Calculated properties

Calculations on tetragonal BaCu$_{3}$GeO (I4/mmm, no. 139) with r2SCAN+rVV10 yield a net moment of 0.00 μB per atom. With DFT (r2SCAN), we obtain for orthorhombic Li$_{2}$Ta$_{5}$Ru$_{3}$Ir$_{3}$Al$_{2}$Sn$_{3}$ (Imm2, no. 44) a net moment of 0.00 μB per atom. Calculations on hexagonal InV$_{3}$O$_{9}$ (P$\bar{6}$c2, no. 188) with DFT (r2SCAN) yield a net moment of 0.00 μB per atom. Calculations on LiFeO2 (C2/m) with hybrid DFT (HSE06) yield a net moment of 1.25 μB per atom. Calculations on C49 TiSi2 (Cmcm) with DFT (r2SCAN) yield a net moment of 0.00 μB per atom. Calculations on orthorhombic BeGeAs$_{2}$ (Pca2$_{1}$, no. 29) with DFT (r2SCAN) yield a net moment of 0.00 μB per atom. Calculations on rhombohedral Mg$_{2}$Ti$_{4}$N$_{3}$ (R$\bar{3}$m, no. 166) with DFT (r2SCAN) yield a net moment of 0.00 μB per atom. Calculations on monoclinic GaGeO$_{2}$(AsO$_{4}$) (C2, no. 5) with r2SCAN+rVV10 yield a net moment of 0.00 μB per atom. Calculations on monoclinic TbRhO$_{3}$ (P2$_{1}$/m, no. 11) with r2SCAN+rVV10 (remark: 4f moments left out) yield a net moment of 0.00 μB per atom. With DFT (r2SCAN), we obtain for cubic Nd$_{3}$InB$_{24}$ (Im$\bar{3}$m, no. 229) (remark: 4f moments left out) a net moment of 0.00 μB per atom. Calculations on LaRu2B2 (Fddd) with r2SCAN+rVV10 yield a net moment of 0.00 μB per atom. Calculations on orthorhombic LuFe$_{2}$SiC (Cmcm, no. 63) with DFT (r2SCAN) yield a net moment of 0.00 μB per atom. With r2SCAN+rVV10, we obtain for tetragonal Bi$_{2}$ThO$_{4}$I$_{2}$ (I4/mmm, no. 139) a net moment of 0.00 μB per atom. Calculations on orthorhombic PdPtZnPb (Cmcm, no. 63) with DFT (r2SCAN) yield a net moment of 0.00 μB per atom. Calculations on tetragonal V$_{4}$Mn$_{5}$Co (P4/m, no. 83) with DFT (r2SCAN) yield a net moment of 0.55 μB per atom. Calculations on tetragonal Ca$_{10}$Sb$_{2}$Te$_{7}$ (I$\bar{4}$m2, no. 119) with r2SCAN+rVV10 yield a net moment of 0.00 μB per atom.